Calculated properties

We ran r2SCAN on a NH-decorated O vacancy near the interface of orthorhombic Hf0.5Zr0.5O2(100) on an amorphous Al2O3 layer (0.7 Å into the amorphous Al2O3 from interface 1) (remark: one site in one model; not checked against measurements) and found that its NH-radical binding energy (bound if >0), q = +1 before and after binding is 3.73 eV, its NH-radical binding energy (bound if >0), q = 0 before and after binding is 6.43 eV and its binding energy (positive if bound) relative to a free NH radical (Fermi level at the CBM of orthorhombic Hf0.5Zr0.5O2) is 6.43 eV.